| formula | system | functional | remark | result |
|---|---|---|---|---|
| α-cristobalite SiO2(101) with 4.9 single silanols per nm² | C atom (in C10H28GeO2SbSi2; bonded to 3 H and C; one of 2 alike) of the adsorbed product of the step O-Ge(OEt)3* + Sb(SiMe3)3 → O-Ge(OEt)2(Sb(SiMe3)2)* + SiMe3(OEt) (earlier: Ge(OEt)4 binds at O-H and loses OEt as EtOH), coverage 0.61 per nm² | r²SCAN on r²SCAN+rVV10 geometries | the product may have lower forms | atoms-in-molecules (AIM) charge on C in the ground state 0.04 e; spread of the C 1s initial-state shifts across like atoms (highest minus lowest) 0.19 eV |
| Cl/Si$_{0.5}$Ge$_{0.5}$(100)-(2×1) with two Cl per dimer, one on each atom | C atom (in C2H6, which has no bond to the surface; bonded to 3 H and C; one of 2 alike) of reacted InMe3 (split into CH3ClIn (with Cl from the slab, on Si) and C2H6 (with no bond to the surface)), coverage 0.82 × 10¹⁴ cm⁻² | r²SCAN on r²SCAN+rVV10 geometries | one random arrangement of the alloy; other products may be lower | atoms-in-molecules (AIM) charge on C in the ground state 0.04 e; net Bader charge of the core-ionized carbon atom, core-hole charge included -1.12 e; increase in the adsorbate's Bader electron population with the core hole (an overestimate of the charge transfer) 0.13; spread of the C 1s initial-state shifts across like atoms (highest minus lowest) 0.20 eV |
| amorphous HfO2 with 6.7 OH per nm² | C atom (in C8H24N4Ta; bonded to 3 H and N; one of 8 alike) of the adsorbed product of the step O-H* + Ta(NMe2)5 → O-Ta(NMe2)4* + HNMe2, coverage 0.84 per nm² | r²SCAN on r²SCAN+rVV10 geometries | one small patch, and a learned potential made the glass; the product may have lower forms | atoms-in-molecules (AIM) charge on C in the ground state 0.43 e; net Bader charge of the core-ionized carbon atom, core-hole charge included -0.76 e; increase in the adsorbate's Bader electron population with the core hole (an overestimate of the charge transfer) 0.16; spread of the C 1s initial-state shifts across like atoms (highest minus lowest) 0.46 eV |
| (0001)-oriented α-Al$_{2}$O$_{3}$ with its surface hydroxylated to 15.3 bridging OH per nm² | C atom (in a molecule with no bond to the surface; bonded to 2 H, C and Ru; one of 2 alike) of intact adsorbed (2,4-dimethylpentadienyl)(ethylcyclopentadienyl)ruthenium, coverage 0.73 × 10¹⁴ cm⁻² | r²SCAN on r²SCAN+rVV10 geometries | - | atoms-in-molecules (AIM) charge on C in the ground state -0.11 e; net Bader charge of the core-ionized carbon atom, core-hole charge included -1.18 e; increase in the adsorbate's Bader electron population with the core hole (an overestimate of the charge transfer) 0.06 |
| bare AlN(10-10) | C atom (bonded to 3 F and C; one of 2 alike) of intact adsorbed hexafluoroacetylacetone (enol), coverage 1.08 per nm² | r²SCAN on r²SCAN+rVV10 geometries | at best metastable, as a reacted form is lower; less sure, as electrons probably drifted into a level that the hole pulls down | net Bader charge of the core-ionized carbon atom, core-hole charge included 0.76 e; increase in the adsorbate's Bader electron population with the core hole (an overestimate of the charge transfer) 0.32 |
| bare Ge(100), with buckled dimers (p(2×2)) | C atom (bonded to 3 H and C; one of 3 alike) of intact adsorbed dicobalt hexacarbonyl tert-butylacetylene, coverage 0.78 per nm² | r²SCAN on r²SCAN+rVV10 geometries | partly dissociated, with a bond stretched by over 18% | atoms-in-molecules (AIM) charge on C in the ground state -0.04 e; net Bader charge of the core-ionized carbon atom, core-hole charge included -1.12 e; increase in the adsorbate's Bader electron population with the core hole (an overestimate of the charge transfer) 0.16; spread of the C 1s initial-state shifts across like atoms (highest minus lowest) 0.08 eV |
| 0.5 ML O(3-fold hollow)/Mo(110)-(2×1) | C atom (bonded to H, 2 C and Hf; one of 10 alike) of intact adsorbed HfCp2Cl2, coverage 0.89 × 10¹⁴ cm⁻² | r²SCAN on r²SCAN+rVV10 geometries | - | atoms-in-molecules (AIM) charge on C in the ground state -0.18 e; spread of the C 1s initial-state shifts across like atoms (highest minus lowest) 0.32 eV |
| 4H-carborundum | Ti$_{\mathrm{Si}}$–O$_{\mathrm{i}}$ pair, 4H polytype, charge 0, on the C site with 4 Si at 1.88 to 1.90 Å and the Si site with 4 C at 1.88 to 1.89 Å, atom: C with 1 O at 1.41 Å, 2 Si at 1.81 Å and 1 Ti at 2.04 Å, 1.4 Å from the defect | r²SCAN | - | QTAIM atomic charge of C in the ground state -1.24 e; Bader charge difference Δq of C (defective minus pristine crystal) 1.49 e |
| hydroxylated anatase TiO$_{2}$(001) at a terminal OH coverage of 4.7 nm⁻² | C atom (in C9H24N3Ti; bonded to 2 H, N and C; one of 3 alike) of the adsorbed product of the step O-H* + Ti(NEtMe)4 → O-Ti(NEtMe)3* + HNEtMe, coverage 0.78 × 10¹⁴ cm⁻² | r²SCAN on r²SCAN+rVV10 geometries | the real surface's full reconstruction is left out; the product may have lower forms | atoms-in-molecules (AIM) charge on C in the ground state 0.44 e; net Bader charge of the core-ionized carbon atom, core-hole charge included -0.74 e; increase in the adsorbate's Bader electron population with the core hole (an overestimate of the charge transfer) 0.09; spread of the C 1s initial-state shifts across like atoms (highest minus lowest) 0.06 eV |
| Si(100)-(2×1) with the dangling bond of every dimer atom saturated by one F | C atom (bonded to 2 H, C and Al; one of 3 alike) of intact adsorbed AlEt3, coverage 0.85 × 10¹⁴ cm⁻² | r²SCAN on r²SCAN+rVV10 geometries | at best metastable, as a reacted form is lower | atoms-in-molecules (AIM) charge on C in the ground state -0.65 e; net Bader charge of the core-ionized carbon atom, core-hole charge included -1.33 e; increase in the adsorbate's Bader electron population with the core hole (an overestimate of the charge transfer) 0.08; spread of the C 1s initial-state shifts across like atoms (highest minus lowest) 0.40 eV |
| hydroxylated (-111) face of monoclinic-phase ZrO$_{2}$ bearing 4.5 bridging OH groups per square nanometer | C atom (bonded to H and 2 N) of intact adsorbed imidazole, coverage 0.75 × 10¹⁴ cm⁻² | r²SCAN on r²SCAN+rVV10 geometries | - | atoms-in-molecules (AIM) charge on C in the ground state 1.05 e; net Bader charge of the core-ionized carbon atom, core-hole charge included -0.20 e; increase in the adsorbate's Bader electron population with the core hole (an overestimate of the charge transfer) 0.13 |